Within r2SCAN meta-GGA, HfTiN2 (I41/amd, #141) is found to have an rms atomic displacement of hafnium per Cartesian direction at 298 K of 0.050 angstrom, an rms atomic displacement of titanium per Cartesian direction at 298 K of 0.068 angstrom and an rms atomic displacement of nitrogen per Cartesian direction at 298 K of 0.060 angstrom.

Sr3CaIr2O9 (P21/c, #14) was studied in r2SCAN meta-GGA, where its rms atomic displacement of strontium per Cartesian direction at 0 K equals 0.042 angstrom, its rms atomic displacement of calcium per Cartesian direction at 0 K equals 0.042 angstrom, its rms atomic displacement of iridium per Cartesian direction at 0 K equals 0.025 angstrom and its rms atomic displacement of oxygen per Cartesian direction at 0 K equals 0.059 angstrom.

Within r2SCAN meta-GGA, zinc gallate (Imma, #74) (calculated at 300 K) is found to have a median free path ℓ of the phonons that carry heat of 190 nm, a median group speed of heat-conducting phonon modes of 4.0 km s⁻¹ and a median phonon lifetime (heat-carrying modes) of 39 ps.

Within r2SCAN meta-GGA, Pt5TlSi (P4/mmm, #123) is found to have an electrical resistivity along the a axis at 300 K of 16 μΩ·cm and an electrical resistivity along the c axis at 300 K of 24 μΩ·cm.

Within r2SCAN meta-GGA, monoclinic yttrium niobate is found to have an rms atomic displacement of yttrium per Cartesian direction at 298 K of 0.066 angstrom, an rms atomic displacement of niobium per Cartesian direction at 298 K of 0.063 angstrom and an rms atomic displacement of oxygen per Cartesian direction at 298 K of 0.082 angstrom.

N-type carriers in bismuth silicon oxide (I23, #197) was studied in r2SCAN + SOC, where its thermopower S with 1e+18 carriers/cm³ at 600 K equals -632 uV/K, its thermopower S with 1e+19 carriers/cm³ at 600 K equals -434 uV/K, its thermopower S with 1e+20 carriers/cm³ at 600 K equals -241 uV/K and its thermopower S with 1e+21 carriers/cm³ at 600 K equals -79 uV/K.

Within r2SCAN+U, CoFeTa4O12 (Cmmm, #65) (calculated at 600 K) is found to have a cubic force at classical thermal amplitudes (% of harmonic) of 20, a percent 4-phonon contribution to τ⁻¹ of heat-carrying phonons of 21 and a percentage contribution of tunneling to thermal conductivity of 27.

Within r2SCAN meta-GGA, Mg6Se5S (C2/m, #12) is found to have an rms vibrational amplitude of S in the a direction at 298 K of 0.088 angstrom, a S rms displacement from equilibrium along b, ⟨u_b²⟩^(1/2), at 298 K of 0.088 angstrom and an rms vibrational amplitude of sulfur in the c direction at 298 K of 0.088 angstrom.

Mg2NiNb2O8 (C2/c, #15) (calculated at 300 K) was studied in r2SCAN+U, where its κL ∥ a (within one 100 nm grain) equals 3.3 W/mK, its κL along b in a single 100 nm grain equals 4.2 W/mK and its c-axis lattice thermal conductivity of a single 100 nm grain equals 5.1 W/mK.

CuZrTiO5 (P212121) was studied in r2SCAN and HSE06, where its C11 equals 294 GPa, its C12 equals 141 GPa, its C13 equals 99.5 GPa, its C22 equals 253 GPa, its C23 equals 98.7 GPa and its C33 equals 215 GPa.

Within r2SCAN+rVV10 and r2SCAN, In3AsP2 (Cc, #9) (remark: signs depend on the cell's orientation) is found to have an e31 of 0.00 C m⁻², an e32 of 0.00 C m⁻², an e33 of 0.00 C m⁻² and an e35 of 0.00 C m⁻².

Within r2SCAN meta-GGA, V4Zn5 (I4/mmm, #139) is found to have an average on-site force constant of V of 152 N/m and an average on-site force constant of Zn of 100 N/m.

Zr5Pb3Si (P63/mcm, #193) was studied in r2SCAN meta-GGA, where its percent change in lattice parameter a per 1% change in volume equals 0.31 and its percentage lattice strain Δc/c at 1% volume dilatation equals 0.37.

La2ZrPd9 (P4/mmm, #123) was studied in r2SCAN meta-GGA, where its temperature coefficient of resistivity at 300 K equals 0.35 % per K, its ρ(77 K) equals 1.8 μΩ·cm, its ρ_wire (8 nm, 300 K, best of three axes) equals 18 μΩ·cm, its electronic mean free path λ at T = 300 K weighted by contribution to the current equals 25 nm, its transport relaxation time τtr (Drude model, 300 K) equals 32 fs and its Wiedemann–Franz estimate of κe at T = 300 K equals 73 W/mK.

BaPtGe (P213, #198) was studied in r2SCAN meta-GGA, where its rms atomic displacement of barium per Cartesian direction at 298 K equals 0.105 angstrom, its rms atomic displacement of platinum per Cartesian direction at 298 K equals 0.094 angstrom and its rms atomic displacement of germanium per Cartesian direction at 298 K equals 0.097 angstrom.

Within HSE06 + SOC, holes in Na2CrO4 (Cmcm) is found to have a maximum S²σ/τ at 300 K of 10 ×10¹⁰ W/(m K² s), a maximum S²σ/τ at 600 K of 20 ×10¹⁰ W/(m K² s) and a maximum S²σ/τ at 900 K of 21 ×10¹⁰ W/(m K² s).

Within r2SCAN+rVV10, KLaS2 (R-3m) (at 600 K) is found to have a phonon frequency below which 50% of the heat is carried for a grain size of 100 nm of 71 cm-1 and a phonon frequency below which 90% of the heat is carried for a grain size of 100 nm of 123 cm-1.

SnGeSe2 (Pmn21, #31) was studied in r2SCAN+rVV10, where its phonon cutoff frequency equals 231 cm-1, its highest Γ-point LO phonon wavenumber equals 231 cm-1, its phonon band centre equals 119 cm-1, its θD (from mean phonon frequency) equals 229 K, its largest gap in the phonon spectrum equals 12 cm-1 and its zero-point vibrational energy (ZPVE) equals 22.2 meV per atom.

Within r2SCAN meta-GGA, Sr3LaNb3O12 (R3, #146) is found to have a phonon free energy Fph(50 K) of 60 meV per atom, a phonon free energy Fph(100 K) of 58 meV per atom, a phonon free energy Fph(200 K) of 46 meV per atom, a phonon free energy Fph(298 K) of 27 meV per atom, a phonon free energy Fph(600 K) of -70 meV per atom and a phonon free energy Fph(1000 K) of -255 meV per atom.

Within HSE06 + SOC, electrons in alpha-Bi2O2(SeO3) (Aem2) is found to have a thermopower S with 1e+18 carriers/cm³ at 600 K of -636 uV/K, a thermopower S with 1e+19 carriers/cm³ at 600 K of -438 uV/K, a thermopower S with 1e+20 carriers/cm³ at 600 K of -244 uV/K and a thermopower S with 1e+21 carriers/cm³ at 600 K of -71 uV/K.

Within r2SCAN + SOC, hole-type charge carriers in LiB6C (Amm2, #38) is found to have a thermopower S with 1e+18 carriers/cm³ at 900 K of 709 uV/K, a thermopower S with 1e+19 carriers/cm³ at 900 K of 511 uV/K, a thermopower S with 1e+20 carriers/cm³ at 900 K of 318 uV/K and a thermopower S with 1e+21 carriers/cm³ at 900 K of 161 uV/K.

N-type carriers in γ-selenium dioxide was studied in r2SCAN + SOC, where its thermopower S with 1e+18 carriers/cm³ at 300 K equals -580 uV/K, its thermopower S with 1e+19 carriers/cm³ at 300 K equals -382 uV/K, its thermopower S with 1e+20 carriers/cm³ at 300 K equals -188 uV/K and its thermopower S with 1e+21 carriers/cm³ at 300 K equals -51 uV/K.

Within r2SCAN and r2SCAN+rVV10, Ag2TeSeS2 (Cc, #9) is found to have a static k value of 14.8.

La5Pt2O12 (C2/m) was studied in r2SCAN meta-GGA, where its rms vibrational amplitude of La in the a direction at 298 K equals 0.068 angstrom, its La rms displacement from equilibrium along b, ⟨u_b²⟩^(1/2), at 298 K equals 0.069 angstrom, its rms vibrational amplitude of lanthanum in the c direction at 298 K equals 0.072 angstrom, its rms vibrational amplitude of Pt in the a direction at 298 K equals 0.058 angstrom, its Pt rms displacement from equilibrium along b, ⟨u_b²⟩^(1/2), at 298 K equals 0.053 angstrom and its rms vibrational amplitude of platinum in the c direction at 298 K equals 0.063 angstrom.